DFT results

Within CAM-B3LYP, copper aluminum dioxide (CuAlO<sub>2</sub>) (R-3m, No. 166) is found to have a median optical transition energy E<sub>med</sub> of 15.46 eV. Sr<sub>3</sub>Lu<sub>2</sub>O<sub>5</sub>Te (P4/mmm, No. 123) (in the unit cell of Sr<sub>3</sub>Sc<sub>2</sub>O<sub>5</sub>Te) was studied in r²SCAN, where its median optical transition energy E<sub>med</sub> equals 7.248 eV. Within MS0, AgRhSe<sub>2</sub> (R-3m, No. 166) is found to have a median optical transition energy E<sub>med</sub> of 1.895 eV. LaSeCl (F-43m, No. 216) was studied in r²SCAN, where its median optical transition energy E<sub>med</sub> equals 6.153 eV. Within r²SCAN, MgCd3O4 (I4/mmm) is found to have a median optical transition energy E<sub>med</sub> of 6.663 eV. Rb2NaIrO6 (Fm-3m) was studied in MS0, where its median optical transition energy E<sub>med</sub> equals 2.020 eV. Within PBEsol, NaBC (P6<sub>3</sub>/mmc, No. 194) is found to have a median optical transition energy E<sub>med</sub> of 3.130 eV. Within HSE06+BSE, K2TiF6 (Fm-3m) is found to have a median optical transition energy E<sub>med</sub> of 11.09 eV. potassium bismuth disulfide (KBiS<sub>2</sub>) (P-3m1, No. 164) was studied in HSE06+BSE, where its median optical transition energy E<sub>med</sub> equals 3.646 eV. Within r²SCAN, LiSrP (P63/mmc) is found to have a median optical transition energy E<sub>med</sub> of 4.241 eV. Within WC, NaCuAl<sub>2</sub>O<sub>4</sub> (R-3m, No. 166) (periodic 1/1 multilayer) is found to have a median optical transition energy E<sub>med</sub> of 9.576 eV. Within PBEsol, RbLiO (F-43m, No. 216) is found to have a median optical transition energy E<sub>med</sub> of 6.267 eV. CsIO3 (Pmn21) was studied in HLE17, where its median optical transition energy E<sub>med</sub> equals 7.727 eV. Within r²SCAN+D3(BJ), Na<sub>2</sub>CdOTe (P4/mmm, No. 123) is found to have a median optical transition energy E<sub>med</sub> of 4.091 eV. BeO (P42/mnm) was studied in GW (G₀W₀@r²SCAN), where its median optical transition energy E<sub>med</sub> equals 17.48 eV. SrMg<sub>2</sub>Sb<sub>2</sub> (I4/mmm, No. 139) was studied in r²SCAN, where its median optical transition energy E<sub>med</sub> equals 3.454 eV.